Computed values

crystal; symmetry; method; result
Li19Ga8C48; No. 164; r2SCAN+rVV10; theoretical bandgap 0.00 eV
FeCo6Ge3; No. 11; r²SCAN; V/N 11.7 Å³/atom